An O atom (bonded to 2 Ga and 1 Zn; to 2 Ga and 2 Zn without the defect; 1.77 Å from the defect) at interstitial H (charge +1; as a hydroxyl; nearest metals Ga at 2.3 Å, Ga at 2.3 Å, Zn at 2.4 Å, Ga at 2.7 Å and Zn at 3.0 Å) in amorphous gallium-zinc oxide (1:1 Ga:Zn) was studied in r2SCAN (remark: such values missed their lab check; a learned potential made the glass; includes a lasting rearrangement of the glass), where its ¹⁷O NMR quadrupolar coupling parameter C_Q equals 4.53 MHz and its quadrupole asymmetry parameter η equals 0.70.
Within r2SCAN, an O atom (bonded to 2 In and 1 Ga; 1.71 Å from the defect) at interstitial H (charge -1; as a hydroxyl; nearest metals Ga at 2.3 Å, Ga at 2.5 Å, In at 2.5 Å, Ga at 2.9 Å and In at 3.0 Å) in amorphous In-Ga oxide (In:Ga = 1:2) (remark: such values missed their lab check; a learned potential made the glass; metals trap two of the electrons, and in HSE06 such forms are almost never as stable as charge +1; includes a lasting rearrangement of the glass) is found to have a ¹⁷O NMR quadrupolar coupling parameter C_Q of -3.26 MHz and a quadrupole asymmetry parameter η of 0.63.
An O atom (neighbours Ga at 1.89 Å (which has 5 O), Ga at 1.91 Å (4 O), In at 2.20 Å (5 O); 2.2 Å from the defect) at an O vacancy holding one H (charge +1; as H on metal; the missing O was bonded to 3 Ga; nearest metals Ga at 1.9 Å, Ga at 2.1 Å, Ga at 2.4 Å, Ga at 3.4 Å and Ga at 3.6 Å) in amorphous indium-gallium oxide (1:5 In:Ga) was studied in LAK on r²SCAN geometries (remark: such values missed their lab check; a learned potential made the glass; includes a lasting rearrangement of the glass), where its ¹⁷O NMR quadrupolar coupling parameter C_Q equals 5.47 MHz and its quadrupole asymmetry parameter η equals 0.49.
Within r2SCAN, an O atom (neighbours Zn at 1.99 Å (which has 3 O), Zn at 2.09 Å (5 O), Zn at 2.17 Å (4 O), Zn at 2.21 Å (4 O), In at 2.23 Å (6 O); 2.63 Å from the defect) at an O vacancy holding one H (charge +1; as H on metal; the missing O was bonded to 4 Zn; nearest metals Zn at 1.9 Å, Zn at 1.9 Å, Zn at 2.1 Å, Zn at 2.6 Å and Zn at 3.2 Å) in amorphous indium-zinc oxide (1:5 In:Zn) (remark: such values missed their lab check; a learned potential made the glass) is found to have a ¹⁷O NMR quadrupolar coupling parameter C_Q of 1.69 MHz and a quadrupole asymmetry parameter η of 0.72.
An O atom (bonded to 3 Ga; 3.56 Å from the defect) at an O vacancy (charge 0; the missing O was bonded to 3 In; nearest metals In at 1.7 Å, In at 2.0 Å, In at 2.3 Å, Ga at 3.0 Å and Ga at 3.5 Å) in amorphous In-Ga-Zn-O (In:Ga:Zn = 3:2:1) was studied in LAK on r²SCAN geometries (remark: such values missed their lab check; a learned potential made the glass), where its ¹⁷O NMR quadrupolar coupling parameter C_Q equals 5.16 MHz.
Within LAK on r²SCAN geometries, an O atom (bonded to 2 Ga and 1 Zn; 2.94 Å from the defect) at an O vacancy holding two H (charge 0; as two H on metals; the missing O was bonded to 3 Ga; nearest metals Ga at 1.8 Å, Ga at 2.1 Å, Ga at 2.2 Å, Ga at 3.1 Å and Zn at 3.4 Å) in amorphous gallium-zinc oxide (5:1 Ga:Zn) (remark: such values missed their lab check; a learned potential made the glass) is found to have a ¹⁷O NMR quadrupolar coupling parameter C_Q of 4.28 MHz.
Within r²SCAN with semicore states, an O atom (bonded to 2 Ga and 1 Zn at 1.89 to 1.98 Å) in amorphous In-Ga-Zn-O (In:Ga:Zn = 1:2:1) (defect-free, quenched sample 8) (remark: such values missed their lab check; a learned potential made the glass) is found to have a ¹⁷O NMR quadrupolar coupling parameter C_Q of 4.09 MHz.
An O atom (bonded to 2 In and 1 Ga; 2.79 Å from the defect) at an O vacancy holding one H (charge -1; as H on metal; the missing O was bonded to 1 In, 1 Ga and 2 Zn; nearest metals Zn at 1.8 Å, Zn at 1.9 Å, Ga at 2.1 Å, In at 2.4 Å and In at 3.4 Å) in amorphous In-Ga-Zn-O (In:Ga:Zn = 2:3:1) was studied in HSE06 on r²SCAN geometries (remark: such values missed their lab check; a learned potential made the glass; metals trap two of the electrons, and in HSE06 such forms are almost never as stable as charge +1), where its ¹⁷O NMR quadrupolar coupling parameter C_Q equals 6.15 MHz.
An O atom (bonded to 2 Ga and 1 Zn at 1.87 to 1.94 Å) in amorphous gallium-zinc oxide (2:1 Ga:Zn) (defect-free, quenched sample 4) was studied in LAK on r²SCAN geometries (remark: such values missed their lab check; a learned potential made the glass), where its ¹⁷O NMR quadrupolar coupling parameter C_Q equals 5.06 MHz.
An O atom (bonded to 2 In and 1 Zn at 1.94 to 2.21 Å) in amorphous indium-zinc oxide (1:1 In:Zn) (defect-free, quenched sample 6) was studied in r²SCAN with semicore states (remark: such values missed their lab check; a learned potential made the glass), where its ¹⁷O NMR quadrupolar coupling parameter C_Q equals 4.20 MHz.
Within r2SCAN, an O atom (bonded to 2 In and 2 Zn; 3.37 Å from the defect) at interstitial H (charge +1; as a hydroxyl; nearest metals Zn at 2.3 Å, In at 2.6 Å, In at 2.7 Å, In at 2.7 Å and In at 2.8 Å) in amorphous indium-zinc oxide (2:1 In:Zn) (remark: such values missed their lab check; a learned potential made the glass; the structure isn't a minimum in HSE06) is found to have a ¹⁷O NMR quadrupolar coupling parameter C_Q of -2.13 MHz and a quadrupole asymmetry parameter η of 0.69.
Within r2SCAN, an O atom (bonded to 2 In and 2 Ga; 2.78 Å from the defect) at interstitial H (charge +1; as a hydroxyl; nearest metals In at 2.5 Å, Ga at 2.6 Å, In at 2.6 Å, Ga at 2.8 Å and In at 2.8 Å) in amorphous indium-gallium oxide (2:1 In:Ga) (remark: such values missed their lab check; a learned potential made the glass) is found to have a ¹⁷O NMR quadrupolar coupling parameter C_Q of 3.18 MHz and a quadrupole asymmetry parameter η of 0.58.